DFT results

Crystal  System  Theory  Remark  Lower limit of log10 r_uptake(Cu(111)) − log10 r_uptake(HfO2) at 400 °C  Lower limit of log10 r_uptake(Cu(111)) − log10 r_uptake(HfO2) at 550 °C  Upper bound on log10 of the uptake-rate ratio, Cu(111) to HfO2, at 400 °C  Upper bound on log10 of the uptake-rate ratio, Cu(111) to HfO2, at 550 °C
bare Cu(111) vs. a-HfO2 (6.7 OH/nm²)  initial uptake of MoO2Cl2 after the inhibitor pyridine (100 Pa; a layer with a one-molecule gap in each cell wherever it stays), 10 Pa precursor partial pressure  transition-state theory on r2SCAN+rVV10 (no better than guessing on published processes)  this method missed its lab check on sticking probabilities; first steps on ideal surfaces, not a film's selectivity; one patch of a glass that a learned potential made; the limits are for a further step that takes 1 s or no time; this approach missed its lab check on selectivity  -3.3  -5.7  0.0  0.0